| Compound | Space group | System | Functional | Remark | Result |
|---|---|---|---|---|---|
| baddeleyite-type hafnium oxide | - | nitrogen-zirconium pair (N_O–Zr_Hf), charge +2, spin 1/2, on the O site with 3 Hf at a mean 2.08 Å, about C1 symmetry, nucleus: Hf with 6 O at 2.05 to 2.23 Å and 1 N at 2.24 Å, 2.24 Å from the atom with the most spin | DD-PBE0 on HSE06 geometries | - | net spin on the atom (in its Voronoi cell) -0.004 electrons |
| 4H-SiC | P63mc | B on Si's site next to Be on Si's site, 4H polytype, charge 0, spin 1/2, on the hexagonal site of Si and the hexagonal site of Si, about C1 symmetry, nucleus: Si with 4 C at 1.86 to 1.93 Å, 1.86 Å from the atom with the most spin | r²SCAN on HSE06 geometries | the cell is far too small for this state | net spin on the atom (in its Voronoi cell) 0.001 electrons |
| rutile tin dioxide | P42/mnm | nitrogen-nitrogen pair (N_O–N_O), charge -1, spin 1/2, about Cs symmetry, nucleus: Sn with 1 N at 2.01 Å and 5 O at 2.09 to 2.10 Å, 3.57 Å from the atom with the most spin | r²SCAN on HSE06 geometries | - | net spin on the atom (in its Voronoi cell) -0.002 electrons |
| silicon | - | gold-lithium pair (Au_Si–Li_i), charge 0, spin 1, about C3v symmetry, nucleus: Si with 3 Si at 2.35 to 2.36 Å, 1 Au at 2.45 Å and 1 Li at 2.70 Å, 2.45 Å from the atom with the most spin, mean of 3 alike | DD-PBE0 on HSE06 geometries | the ground state is unsure | net spin on the atom (in its Voronoi cell) 0.223 electrons |
| monoclinic zirconia | - | lanthanum-tantalum pair (La_Zr–Ta_Zr), charge +1, spin 1/2, about C1 symmetry, nucleus: Zr with 7 O at 2.03 to 2.27 Å, 2.27 Å from the atom with the most spin | PBEsol on HSE06 geometries | a lower, rearranged state exists | net spin on the atom (in its Voronoi cell) -0.004 electrons |
| zircon-type ZrSiO4 | - | lanthanum-lanthanum pair (La_Zr–La_Zr), charge -1, spin 1/2, about Cs symmetry, nucleus: La with 8 O at 2.27 to 2.49 Å, part of the defect, 2.39 Å from the atom with the most spin | DD-PBE0 on HSE06 geometries | - | net spin on the atom (in its Voronoi cell) 0.006 electrons |
| diamond-cubic Ge | Fd-3m | Ga on Ge's site next to a vacancy of Ge, at the measured lattice, charge -2, spin 1/2, about Cs symmetry, nucleus: Ge with 4 Ge at 2.45 to 2.51 Å, 4.47 Å from the atom with the most spin, mean of 2 alike | HSE06 | probably depends on the cell's size; sensitive to the k-mesh | net spin on the atom (in its Voronoi cell) 0.012 electrons; net s spin on the atom (in its PAW sphere) 0.001 electrons; net p spin on the atom (in its PAW sphere) 0.007 electrons |
| C | Fd-3m | S on C's site, charge +1, spin 1/2, about C3v symmetry, nucleus: C with 4 C at 1.53 to 1.56 Å, 2.45 Å from the atom with the most spin, mean of 3 alike | r²SCAN on HSE06 geometries | - | net spin on the atom (in its Voronoi cell) 0.025 electrons |
| α-Al2O3 | R-3c | Ir on Al's site, charge -1, spin 1/2, about C1 symmetry, nucleus: Ir with 6 O at 2.04 to 2.27 Å, part of the defect and with the most spin | PBEsol on HSE06 geometries | - | net spin on the atom (in its Voronoi cell) 0.674 electrons |
| gallium arsenide | - | arsenic-gallium pair (As_Ga–Ga_As), charge -1, spin 1/2, about C3v symmetry, nucleus: Ga with 1 Ga at 2.39 Å and 3 As at 2.47 to 2.50 Å, 4.63 Å from the atom with the most spin, mean of 3 alike | HSE06 | this charge is never the stable one | net spin on the atom (in its Voronoi cell) 0.003 electrons; net s spin on the atom (in its PAW sphere) -0.001 electrons; net d spin on the atom (in its PAW sphere) 0.001 electrons |
| ordered Hf0.5Zr0.5O2 | Pc | sulfur incorporated on the oxygen sublattice, polar orthorhombic phase, Hf and Zr in alternate (001) planes, charge -1, spin 1/2, on the O site with 1 Hf and 2 Zr at a mean 2.11 Å, about C1 symmetry, nucleus: Zr with 7 O at 2.09 to 2.22 Å, 3.19 Å from the atom with the most spin | r²SCAN on HSE06 geometries | - | net spin on the atom (in its Voronoi cell) 0.179 electrons |
| rutile titanium dioxide | - | fluorine-fluorine pair (F_O–F_O), charge 0, spin 1, about C2 symmetry, nucleus: Ti with 6 O at 2.00 to 2.03 Å, with the most spin, mean of 2 alike | DD-PBE0 on HSE06 geometries | - | net spin on the atom (in its Voronoi cell) 0.584 electrons |
| tetragonal SrTiO3 | I4/mcm | vanadium (V, which isn't a vacancy) on Ti's site, charge 0, spin 1/2, about C1 symmetry, nucleus: V with 6 O at 1.75 to 2.02 Å, part of the defect and with the most spin | DD-PBE0 on HSE06 geometries | some of the distortion may be the host's own | net spin on the atom (in its Voronoi cell) 0.916 electrons |
| gallium phosphide | - | silicon-vacancy pair (Si_Ga–V_Ga), charge +1, spin 3/2, about Cs symmetry, nucleus: Ga with 4 P at 2.34 to 2.39 Å, 5.98 Å from the atom with the most spin, mean of 2 alike | r²SCAN on HSE06 geometries | the ground state is unsure | net spin on the atom (in its Voronoi cell) 0.008 electrons |
| hexagonal La2O3 | P-3m1 | Si on La's site, charge 0, spin 1/2, about Cs symmetry, nucleus: La with 7 O at 2.35 to 2.76 Å, 4.06 Å from the atom with the most spin, mean of 2 alike | DD-PBE0 on HSE06 geometries | this charge is never the stable one; probably depends on the cell's size | net spin on the atom (in its Voronoi cell) 0.003 electrons |
| C-type yttrium oxide | - | silicon-silicon pair (Si_Y–Si_Y), charge +1, spin 1/2, on the Y site with 6 O at a mean 2.28 Å and the Y site with 6 O at a mean 2.28 Å, about C1 symmetry, nucleus: Si with 4 O at 1.66 to 1.69 Å, part of the defect, 3.78 Å from the atom with the most spin | HSE06 | this charge is never the stable one | net spin on the atom (in its Voronoi cell) 0.005 electrons; net s spin on the atom (in its PAW sphere) 0.002 electrons; net p spin on the atom (in its PAW sphere) 0.002 electrons |